hexagonal ReWS₄ (space group P-6m2, No. 187) / rev-vdW-DF2 / D(E) averaged from about 0.2 eV below to about 0.2 eV above EF: 0.542 states/eV per atom / degree of spin polarisation around EF: 14.73 % / maximum site-projected spin moment: 0.405 μB
monoclinic Pt₂NbTe₆ (space group C2/m, No. 12) / vdW-DF-cx / D(E) averaged from about 0.2 eV below to about 0.2 eV above EF: 0.748 states/eV per atom
Tl (space group P63/mmc), +1% biaxial strain in the (0001) plane / DFT-PBEsol / D(E) averaged from about 0.2 eV below to about 0.2 eV above EF: 0.415 states/eV per atom / mean carrier speed at the Fermi energy: 11.31 10⁵ m/s / mean biaxial stress (tension positive): 0.573 GPa
rhombohedral Cr₂Se₃, +1.2% biaxial strain parallel to (0001) / DFT-r2SCAN (remark: doubtful) / D(E) averaged from about 0.2 eV below to about 0.2 eV above EF: 0.069 states/eV per atom / degree of spin polarisation around EF: 90.36 %
cubic SnMg₂ / PW91 / D(E) averaged from about 0.2 eV below to about 0.2 eV above EF: 0.082 states/eV per atom
trigonal Pb₃Si₂C₃ (space group P3m1, No. 156), cell parameters taken from Ge₃Si₂C₃ / DFT (LDA) / D(E) averaged from about 0.2 eV below to about 0.2 eV above EF: 0.154 states/eV per atom
rhombohedral In₂NP (space group R3m, No. 160) / DFT-PBE / D(E) averaged from about 0.2 eV below to about 0.2 eV above EF: 0.124 states/eV per atom
Ba2ZrNbO6 (space group P4/mmm), started as P4/mmm / DFT-PBE / D(E) averaged from about 0.2 eV below to about 0.2 eV above EF: 0.234 states/eV per atom
TiTaRuCo5 (space group Pmm2) / WC / D(E) averaged from about 0.2 eV below to about 0.2 eV above EF: 1.136 states/eV per atom
monoclinic Pd₂GeSi (space group P2₁/m, No. 11) / SCAN / D(E) averaged from about 0.2 eV below to about 0.2 eV above EF: 0.239 states/eV per atom
SrBaNb2O6 (space group P4/mmm) / DFT-PBEsol / D(E) averaged from about 0.2 eV below to about 0.2 eV above EF: 0.240 states/eV per atom
Zr2AgIn (space group P4mm), on the lattice of Ti2AgIn / DFT-PBEsol / D(E) averaged from about 0.2 eV below to about 0.2 eV above EF: 0.737 states/eV per atom / mean carrier speed at the Fermi energy: 3.535 10⁵ m/s
monoclinic Al₃Cu (space group C2/m, No. 12) / DFT (LDA) / D(E) averaged from about 0.2 eV below to about 0.2 eV above EF: 0.325 states/eV per atom / mean carrier speed at the Fermi energy: 11.28 10⁵ m/s / Hill-averaged shear modulus GH: 41.05 GPa / polycrystalline Young's modulus (Hill): 108.8 GPa / Hill-averaged Poisson ratio: 0.325 / longitudinal wave velocity of the polycrystalline aggregate: 6.138 km s⁻¹
C15 Ni₂Ca, under an applied pressure of 1.5 GPa / LDA (VWN) / D(E) averaged from about 0.2 eV below to about 0.2 eV above EF: 0.910 states/eV per atom
orthorhombic SbB₂N₃ (space group Fmm2, No. 42), cell parameters taken from AlB₂N₃ / rev-vdW-DF2 / D(E) averaged from about 0.2 eV below to about 0.2 eV above EF: 0.349 states/eV per atom
α-MnS (space group Fm-3m), +1.2% biaxial strain in the (001) plane / revPBE (remark: not the ground state) / D(E) averaged from about 0.2 eV below to about 0.2 eV above EF: 0.467 states/eV per atom / mean carrier speed at the Fermi energy: 5.229 10⁵ m/s / degree of spin polarisation around EF: 7.42 % / maximum site-projected spin moment: 4.209 μB; vs lab value: unstrained MnS (α, Fm-3m): ordered moment = 5 μB (for Mn, 4.2 K)